Compound; Symmetry; System; Theory; Remark; Result
BaYCu2Ge2; P-3m1, #164; neutral point defect V(Ba), 24-atom supercell; DFT (r2SCAN); -; density of electronic states g(E) within roughly 0.4 eV on either side of the Fermi level 0.438 states/eV per atom
ZrCu2Si2 (1 0 0); I4/mmm, #139; 11.2 Å thick film; DFT (LDA); -; density of electronic states g(E) within roughly 0.2 eV on either side of the Fermi level 0.451 states/eV per atom
Rb2Co2NiS4 (1 1 0); Fmmm, #69; 9.8 Å thick film; r2SCAN+rVV10; -; largest local spin magnetic moment μ_spin 1.742 μ_B
Ti2Ga; Cmcm, #63; point defect Hf(Ti) (next to 4 Ga and 8 Ti), 1 of 24 replaced; optPBE-vdW; -; density of electronic states g(E) within roughly 0.4 eV on either side of the Fermi level 1.097 states/eV per atom
L12 PtCu3; -; point defect Sc(Cu), 1 of 24 replaced; SOGGA11; -; density of electronic states g(E) within roughly 0.4 eV on either side of the Fermi level 0.384 states/eV per atom
Ag2Cu7; R-3; -; PET-OMat-S (machine-learned potential); -; "polycrystalline shear modulus in the Voigt-Reuss-Hill approximation 33.97 GPa; Hill-averaged Young's modulus 93.45 GPa; elastic stiffness coefficient c11 183.2 GPa; elastic stiffness coefficient c12 102.5 GPa; elastic stiffness coefficient c13 88.71 GPa; elastic stiffness coefficient c33 199.4 GPa"
K4In3GaS8; P1, #1; -; MACE-MPA-0 (machine-learned potential); -; "speed of sound (shear waves, polycrystal) 2.094 km/s; ΘD (elastic) 225.8 K"
Y5CuGa4 (1 0 1); P4/mmm, #123; 13.7 Å thick film; DFT-PBEsol; -; density of electronic states g(E) within roughly 0.2 eV on either side of the Fermi level 0.701 states/eV per atom
CaCo2P2 (1 0 0); P4/nmm, #129; 7.7 Å thick film; BEEF-vdW; -; workfunction 4.10 eV
Pt2Ge; P31m; Co substituting for Ge (site 1 of 2), 1 in 9; DFT-PBEsol; doubtful; substitution energy E_sub 1.89 eV
Hf3Ta3NbC7; I4mm, #107; point defect P(C) (site 1 of 7), doped with 7.14% phosphorus; BEEF-vdW; -; density of electronic states g(E) within roughly 0.4 eV on either side of the Fermi level 0.286 states/eV per atom
Ba3Mg2In7; C2/m, #12; neutral point defect V(In) (6-fold site), 36-atom host supercell, chemical potentials taken from the elemental phases; SevenNet-0 (machine-learned potential); -; defect formation energy 0.73 eV
YMnPt6; P4/mmm; -; DFT (r2SCAN); -; "density of electronic states g(E) within roughly 0.4 eV on either side of the Fermi level 0.694 states/eV per atom; spin polarisation near the Fermi level 6.26 %; largest local spin magnetic moment μ_spin 4.214 μ_B"
LaAu2; Imma, #74; -; DFT (r2SCAN); -; density of electronic states g(E) within roughly 0.2 eV on either side of the Fermi level 0.758 states/eV per atom
Au3Ag3Al2; P-62m, #189; -; PET-OMat-S (machine-learned potential); -; cell volume per atom 17.3 Å^3/atom
Sr2TiRuO6; Fm-3m, #225; neutral point defect V(Sr), 40-atom host supercell, chemical potentials taken from the elemental phases; SevenNet-0 (machine-learned potential); -; defect formation energy 5.35 eV